DFT results

When a neutral Sn-site vacancy in hexagonal CuSn3Zr5 in P63/mcm, #193 (36-atom host supercell) is calculated with LDA, the N(E) within ~0.4 eV of EF is 0.900 states/eV per atom.
When a neutral Al-on-Ru antisite in LaAlRu in Imma (under +2.25% of biaxial strain in the (001) plane (on the ordered crystal's own axes), 24-atom cell) is calculated with revPBE, the N(E) within ~0.4 eV of EF is 0.692 states/eV per atom.
When neutral Hf on the Zr site (next to 3 C and 3 N) in trigonal CHfN2Zr2 in P3m1, #156 (24-atom host supercell) is calculated with r²SCAN, the N(E) within ~0.4 eV of EF is 0.285 states/eV per atom.
When ZrAlB4 in Pmmm is calculated with LDA, the N(E) within ~0.4 eV of EF is 0.168 states/eV per atom.
When HfTiC2 in R-3m is calculated with r2SCAN+rVV10, the N(E) within ~0.4 eV of EF is 0.135 states/eV per atom.
When neutral Co on the Fe site in LiMgPdSn-type CoFeSiV (32-atom host supercell) is calculated with GGA-PBE, the N(E) within ~0.4 eV of EF is 0.676 states/eV per atom, the spin polarization near EF is 56.65 %, the net μ_spin per cell is 16.38 μB and the highest spin moment of any atom is 1.171 μB.
We ran r²SCAN on S at the N position in hexagonal MoN (molybdenum mononitride) in P63/mmc, #194 (site fraction 1/16) and found that its N(E) within ~0.4 eV of EF is 0.428 states/eV per atom.
When neutral F at an interstitial site in hexagonal CrSe4Ta in P-6m2, #187 (24-atom host supercell) is calculated with rev-vdW-DF2, the N(E) within ~0.4 eV of EF is 0.481 states/eV per atom, the spin polarization near EF is -1.27 %, the net μ_spin per cell is 0.301 μB and the highest spin moment of any atom is 0.038 μB.
When Sb at the Sn position in orthorhombic Ge7Sn in Pmm2, #25 (site fraction 1/4) is calculated with GFN1-xTB (tight binding), the N(E) within ~0.4 eV of EF is 0.149 states/eV per atom.
We ran r²SCAN on a neutral W-site vacancy (next to 4 Nb and 4 W) in tetragonal NbW4 in I4/mmm, #139 (25-atom host supercell) and found that its N(E) within ~0.4 eV of EF is 0.501 states/eV per atom.
We ran GGA-PBEsol on B at the C position (site 2 of 4) in monoclinic C2NbTa3 in P2/m, #10 (12.5% B doping) and found that its N(E) within ~0.4 eV of EF is 0.403 states/eV per atom.
We ran RPBE on cubic InNb6Sn in Pm-3, #200 (remark: doubtful) and found that its N(E) within ~0.4 eV of EF is 1.193 states/eV per atom.
When orthorhombic MoNb in Cmm2, #35 is calculated with GGA-PBEsol, the N(E) within ~0.4 eV of EF is 0.703 states/eV per atom.
We ran GGA-PBEsol on Zn at the In position in InNTi2 MAX phase (25% Zn doping) and found that its N(E) within ~0.4 eV of EF is 0.489 states/eV per atom.
We ran GGA-PBE on tetragonal Al5TaTi2 in P4/mmm, #123 and found that its N(E) within ~0.4 eV of EF is 0.505 states/eV per atom.
We ran AM05 on monoclinic NbVW2 in P2/m, #10 and found that its N(E) within ~0.4 eV of EF is 0.791 states/eV per atom.